r2SCAN+rVV10 run on K3AgSe (Pnma, orthorhombic) finished: formation energy from the elements = -0.6 eV/atom
r²SCAN run on TaNi4Pb(001) surface (P4/nmm, tetragonal), NM calculation finished: surface energy σ = 0.2 J m⁻²
r²SCAN run on Zn15GeS16 (I-43m, cubic), neutral Va(Zn) finished: vacancy-induced change in total magnetic moment = 0.00 Bohr magnetons
GGA-PBEsol run on TiTaW2C4 (R-3m, rhombohedral) finished: atomic volume = 10 Å³/atom
r²SCAN run on Ca3Ga2Te2O12 (P1, triclinic) finished: modulus of rigidity (G) = 81 GPa, E = 208 GPa
GGA-PBEsol run on ordered Ba0.5Sr0.5HfPd2 (P4/mmm, tetragonal) finished: magnetization M = 0.0 Bohr magnetons per atom
r²SCAN run on Ag5Cr3O12 (P-3m1, trigonal) finished: density = 5.58 g/cm^3, decomposition energy (negative if stable) = 23 meV per atom, atomisation energy per atom = 4.12 eV/atom, DOS at the Fermi level = 0.26 per eV per atom
r²SCAN run on Ba2Ir5Ga2 (R-3m, rhombohedral) finished: formation energy from the elements = -0.4 eV/atom
r²SCAN run on Pt2SbTe (P-6m2, hexagonal) finished: density = 12.37 g/cm^3, decomposition energy (negative if stable) = 110 meV per atom, atomisation energy per atom = 4.35 eV/atom, DOS at the Fermi level = 0.59 per eV per atom
r²SCAN run on Sc6Zr21C26 (Fm-3m) finished: formation energy from the elements = -0.9 eV/atom
r²SCAN run on Bi2CuO6 (I4/m, tetragonal) finished: formation energy from the elements = -0.8 eV/atom
r2SCAN+rVV10 run on Pb2Bi2Te5(0001) surface (P-3m1, trigonal) finished: workfunction = 5.6 eV
the study of adsorption in HSE06+D4 (starting from r2SCAN's structures) run on Sr2C3(010) surface (C2/m, monoclinic) finished: adsorption energy ΔE_O calculated with HSE06+D4 = -0.29 eV, adsorption energy ΔE_S calculated with HSE06+D4 = -1.69 eV, ΔE_O* − ΔE_S* at the HSE06-D4 level = 1.40 eV
r²SCAN run on CrTi2O6 (I41/amd, tetragonal) finished: formation energy from the elements = -2.9 eV/atom
r²SCAN run on Y3GaO6 (Cmc21, orthorhombic) finished: bulk modulus B = 150 GPa
r²SCAN run on hexacelsian (BaAl2Si2O8) (P-3, trigonal) finished: weighted surface energy of the Wulff shape = 0.85 J m⁻², proportion of the equilibrium particle surface occupied by the dominant facet type = 66 %, Wulff shape flatness = 1.54, elongation of the crystal's equilibrium form = 1, degree of sphericity of the equilibrium crystal habit = 0.83, formation energy of a 5 nm nanoparticle = -3.161 eV/atom